{"formula": "amorphous In-Ga oxide (In:Ga = 2:1)", "case": "O atom (bonded to 3 In and 1 Ga; 2.44 Å from the defect) at interstitial H (charge -1; as H on metal; nearest metals In at 1.9 Å, In at 1.9 Å, Ga at 2.6 Å, In at 3.2 Å and Ga at 3.3 Å)", "xc": "LAK on r²SCAN geometries", "remark": "such values missed their lab check; a learned potential made the glass; usually not the lowest form at this charge; includes a lasting rearrangement of the glass", "oxygen-17 quadrupolar coupling C_Q [MHz]": 1.91}
{"formula": "ordered Ga0.25Al0.75P", "sg": "P-43m", "case": "Rh replacing Ga, an ordered alloy", "xc": "HSE06", "remark": "a charge may not be stable", "highest thermodynamically stable charge state [e]": 2, "lowest stable charge state [e]": -2}
{"formula": "amorphous In-Ga-Zn-O (In:Ga:Zn = 3:2:1)", "case": "O atom (neighbours Zn at 2.00 Å (which has 4 O), In at 2.08 Å (5 O), In at 2.23 Å (6 O), In at 2.27 Å (6 O)), defect-free, quenched sample 7, 1 eV broadening, energy scale calibrated to ZnO's measured peak", "xc": "r²SCAN with a full core hole", "remark": "such values missed their lab check; a learned potential made the glass", "rising-edge energy at 0.25 Mb in the O K-edge absorption spectrum [eV]": 531.82, "O K-edge absorption centroid position in the 528–548 eV window [eV]": 538.29, "energy of the 1st of 4 peaks in the oxygen K-edge X-ray absorption spectrum [eV]": 533.4, "absorption peak position E_peak at the O K edge (peak 2 of 4) [eV]": 537.8, "O K-edge absorption peak energy (3rd of 4 peaks) [eV]": 539.7, "O K-edge XANES peak energy (peak 4 of 4) [eV]": 543.4}
{"formula": "amorphous In-Zn-O with In:Zn = 1:1", "case": "Zn atom (neighbours O at 1.98, 1.99 and 2.01 Å; H at 1.61 Å; nearest metal Zn at 2.92 Å; 1.61 Å from the defect) at interstitial H (charge -1; as H on metal; nearest metals Zn at 1.6 Å, In at 2.0 Å, In at 2.7 Å, Zn at 2.7 Å and Zn at 2.8 Å)", "xc": "LAK ΔSCF on r²SCAN geometries", "remark": "not checked against measurements; a learned potential made the glass; usually not the lowest form at this charge; includes a lasting rearrangement of the glass; without the cell's charged background, about 0.2 eV higher per unit of positive charge", "Zn 2p core-level shift (CLS) from the mean Zn binding energy in the pristine film [eV]": 0.29}
{"formula": "Si vacancy close to the interface between pseudomorphic Si and the underlying Si0.75Ge0.25(001)", "case": "7.6 Å into the Si0.75Ge0.25 from interface 1, at a site bonded to 1 Ge + 3 Si", "xc": "HSE06", "remark": "one site in one model; a broken-symmetry spin state; this method missed its lab check", "position of the vertical +1 → 0 level above the top of the valence band of Si0.75Ge0.25 [eV]": 0.15, "E_relax after vertical transition (+1 → 0) [eV]": 0.13, "position of the vertical 0 → +1 level above the top of the valence band of Si0.75Ge0.25 [eV]": -0.06, "E_relax after vertical transition (0 → +1) [eV]": 0.08, "mass-weighted distortion ΔQ (+1/0) [amu^½ Å]": 2.0}
{"formula": "(-111) surface of monoclinic HfO2, hydroxylated with 2.3 terminal and 2.3 bridging OH per nm²", "case": "reaction O-H* + O-GaMe2* → (O)2GaMe* + CH4 (later ligand exchange; following O-H* + GaMe3 → O-GaMe2* + CH4; the grafted Ga is bonded to one O and one OH of the surface), 1.31 nm² cell", "xc": "transition-state theory on rev-vdW-DF2//r²SCAN+rVV10", "remark": "r2SCAN+rVV10 missed its lab check on barriers", "decimal log of the per-second rate constant for surmounting the reaction barrier at 100 °C": -6.4, "decimal log of the per-second rate constant for surmounting the reaction barrier at 200 °C": -2.2, "decimal log of the per-second rate constant for surmounting the reaction barrier at 300 °C": 0.4, "decimal log of the per-second rate constant for surmounting the reaction barrier at 400 °C": 2.3}
{"formula": "Rh", "sg": "Fm-3m", "case": "(320) surface, unreconstructed, vicinal to (110)", "xc": "r²SCAN+rVV10 on rescaled PBEsol geometries", "remark": "not checked against measurements; run without spin, though a magnetic state lies lower", "surface energy γ [J/m²]": 3.13}
{"formula": "gas-phase oxidative addition Ru(CH3)Cp(CO) + CH3CH2I → Ru(C2H5)(CH3)CpI(CO)", "xc": "ωB97M-V//ωB97X-D3(BJ)", "remark": "this method missed its lab check on activation energies; backside and radical paths weren't searched", "enthalpy of the singlet transition state relative to the separated reactants at 298 K [kJ mol⁻¹]": 44.9}
{"formula": "reaction AlH2(Me-amd)* → AlH2* + Me-amd* on Al-terminated NiAl(100)", "case": "Me-amd: N,N'-dimethylacetamidinate", "xc": "harmonic transition-state theory on optB88-vdW//rev-vdW-DF2", "remark": "the same calculation in rev-vdW-DF2 missed its lab check on barriers; the barrier may be far too high, as the path may not begin at the reactant's lowest pose", "lg(k_fwd/s⁻¹) at 200 °C": 4.9, "lg(k_fwd/s⁻¹) at 300 °C": 6.5, "lg(k_fwd/s⁻¹) at 400 °C": 7.7, "base-10 logarithm of the per-site reverse rate constant in s⁻¹ at 300 °C and unit coverages": 6.6, "log10 of the reactive uptake coefficient per gas-surface collision at T = 300 °C": 0.0}
{"formula": "HCHO* → HCO* + H* on θ-CuAl2(101) (Al/Cu-terminated)", "xc": "rev-vdW-DF2", "remark": "this method missed its lab check", "reaction barrier measured from the adsorbed reactant [eV]": 1.06, "transition-state energy referenced to the vapour-phase reactant [eV]": -0.54}
{"formula": "protonolysis reaction SiClI2CH3(g) + HI(g) → SiClI3(g) + CH4(g)", "xc": "PW6B95-D3(BJ)//ωB97X-D3(BJ)", "enthalpy of reaction at 298 K [kJ mol⁻¹]": -62.6}
{"formula": "Hf/C co-substituted wurtzite Al0.75Sc0.25N (4.17% of cation sites Hf, 4.17% of anion sites C)", "case": "stress-free, one quasi-random Al34Sc12Hf2C2N46 cell, uniform polarization reversal through the layered hexagonal structure", "xc": "r²SCAN+rVV10", "mean anion displacement relative to the cations [Å]": 1.034, "path-averaged dynamical charge of the anion [e]": -3.04}
{"formula": "wurtzite ZnO", "sg": "P63mc", "case": "Cu on Zn's site next to S on O's site, charge +1, spin 1, about Cs symmetry, nucleus: O with 4 Zn at 1.95 to 1.98 Å, 5.34 Å from the atom with the most spin, mean of 2 alike", "xc": "DD-PBE0 on HSE06 geometries", "isotropic part of the ¹⁷O hyperfine tensor [MHz]": -2.84, "¹⁷O dipolar hyperfine coupling T (A∥ = a_iso + 2T) [MHz]": -1.94, "¹⁷O CQ [MHz]": -0.58, "N↑ − N↓ in the atom's Voronoi cell [electrons]": 0.022}
{"formula": "amorphous InGaZnO4 (cooled at 3 K/ps)", "case": "Ga atom (with a share of the trapped electrons; neighbours O at 1.88, 1.89 and 1.92 Å; nearest metal Ga at 2.60 Å; 1.68 Å from the defect) at an O vacancy with one H 3.7 Å away (charge -1; as H on metal; the missing O was bonded to 1 In, 1 Ga and 2 Zn; the metals nearest to the vacant site are Ga at 1.2 Å, Ga at 1.7 Å, Ga at 2.8 Å, Zn at 3.0 Å and In at 3.3 Å)", "xc": "LAK ΔSCF on r²SCAN geometries", "remark": "not checked against measurements; a learned potential made the glass; it may ionize in a larger cell; metals trap two of the electrons, and in HSE06 such forms are almost never as stable as charge +1; without the cell's charged background, about 0.2 eV higher per unit of positive charge", "Ga 2p core-level shift (CLS) from the mean Ga binding energy in the pristine film [eV]": -1.01}
{"formula": "amorphous SiO2 surface at a coverage of 4.1 OH per nm²", "case": "C atom (in a molecule with no bond to the surface; bonded to 3 H and Si; one of 6 alike) of intact adsorbed SiMe3(NHSiMe3), coverage 0.69 per nm²", "xc": "HSE06 ΔSCF on r²SCAN+rVV10 geometries", "remark": "not checked against measurements; one small patch, and a learned potential made the glass; the surface is metastable, as it has a lower form", "core-level C 1s binding-energy shift (relative to C bonded to 3 H and Si in gaseous SiMe3(NHSiMe3)) [eV]": -0.23}
{"formula": "substitutional NO at the Se site in a freestanding InSe monolayer", "xc": "r²SCAN+rVV10+SOC", "remark": "such values missed their lab check", "(2+/+) CTL above the VBM [eV]": -0.89, "(2+/+) CTL below the CBM [eV]": 2.93, "Fermi-level position of the +2/+1 charge-state transition, with the vacuum level as zero [eV]": -7.13, "(+/0) CTL above the VBM [eV]": 0.52, "donor ionization energy (+/0) [eV]": 1.53, "Fermi-level position of the +1/0 charge-state transition, with the vacuum level as zero [eV]": -5.72}